Simulation summary

| Compound | Symmetry | Case | Theory | Remark | Result |
|---|---|---|---|---|---|
| GaHg2CuTe4 | #82 | neutral Te monovacancy, 32-atom supercell, elemental reference states | AM05 | doubtful: it includes the strain energy of another functional's geometry | defect formation enthalpy ΔHf 1.8 eV |
| Ta4CoSi | P4/mcc | (101) surface, 3.9 Å film | DFT (r2SCAN) | - | N(E) within ~0.2 eV of EF 0.942 states/eV per atom |
| V5Ti | - | slab model of the (110) surface, ≈14-Å-thick layer, film plane {211} in the underlying cubic frame | DFT (PBEsol) | - | N(E) within ~0.2 eV of EF 1.495 states/eV per atom |
| AlZr3C2 MAX phase | #194 | Ti replacing Al, 1 of 6 replaced | DFT (PBEsol) | - | substitutional energy 1.5 eV |
| titanium trialuminide | #139 | Au replacing Al (site 5 of 5), x_Au = 8.33% | DFT (r2SCAN) | - | N(E) within ~0.4 eV of EF 0.453 states/eV per atom |
| Ca3STe2 | #194 | - | hybrid DFT (HSE06) | - | calculated maximum gap around the Fermi energy 2.390 eV; calculated gap between the highest occupied and lowest unoccupied levels 2.390 eV |
| Ga6Fe6Mn | #71 | neutral Ga monovacancy (6-fold site), 26 atoms/cell | hybrid DFT (HSE06) | - | N(E) within ~0.4 eV of EF 0.295 states/eV per atom; spin polarization P close to the Fermi level -12.09 %; total spin moment per cell 36.61 Bohr magnetons; maximum local spin moment 3.947 Bohr magnetons |
| GaZn2Sc3 | #164 | Ti replacing Sc (8-fold site), 1 of 18 replaced | DFT (PBEsol) | - | N(E) within ~0.4 eV of EF 0.728 states/eV per atom |
| InGa6As7 | R3 | Sb substituting for As (site 2 of 3), 1 in 14 | DFT-LDA | doubtful: it includes the strain energy of another functional's geometry | substitutional energy 0.5 eV |
| HfSnS3Se | Imm2 | - | r2SCAN+SOC | doubtful: it includes the strain energy of another functional's geometry | enthalpy of formation -1.1 eV per atom |
| ZrTeS4 | #10 | 2D form, 3 monolayers | r2SCAN+rVV10 | - | VBM depth below vacuum 6.1 eV |
| LiNbO3-type ReLiO3 | - | neutral antisite Li on the Re sublattice, 40 atoms/cell | HISS | - | N(E) within ~0.4 eV of EF 0.207 states/eV per atom |
| body-centered cubic tantalum (001) | - | thickness t = 14.8 Å | HSEsol | - | N(E) within ~0.2 eV of EF 0.796 states/eV per atom |
| IrB2 | Pmmn | - | MS-PBEl | - | atomic volume 9 Å³/atom |
| Ge2BiSbSe5 | #8 | - | GW (G₀W₀@HSE06) | - | calculated Eg 0.5 eV |
| InAgY4 | #123 | Cu replacing Ag, 1 of 4 replaced | DFT (PBEsol) | - | substitutional energy 0.3 eV |
| Ag7Au2 | C2/m | - | PET-OMat-S (machine-learned potential) | - | atomic volume 18 Å³/atom |
| BiYLi2Te4 | #10 | neutral Te interstitial, 32-atom supercell, elemental reference states | hybrid DFT (HSE06) | doubtful: it includes the strain energy of another functional's geometry | defect formation enthalpy ΔHf 1.6 eV |
| Ru2EuP2 | #139 | - | vdW-DF2 | - | N(E) within ~0.4 eV of EF 1.109 states/eV per atom; spin polarization P close to the Fermi level 69.33 %; maximum local spin moment 6.473 Bohr magnetons |
| CdK2CsF5 | #71 | - | DFT (r2SCAN) | - | enthalpy of formation -2.8 eV per atom |
| Ir5Ru (100) | #65 | thickness t = 5.7 Å | DFT-LDA | - | calculated Eg 0.0 eV |
| In3PAs2 | Imm2 | (100) surface, 4.3 Å film | DFT (r2SCAN) | - | γ_surf 0.5 J/m2 |
| barium bismuthate | #146 | P replacing Bi (site 2 of 2), 1 of 8 replaced | DFT (PBEsol) | - | calculated maximum gap around the Fermi energy 1.523 eV; calculated gap between the highest occupied and lowest unoccupied levels 1.523 eV |
| CoCr2YC | #123 | - | hybrid DFT (HSE06) | doubtful: it relaxed to a cell whose proportions differ from the given one's by over 8% | net magnetization 1.5 μB/atom |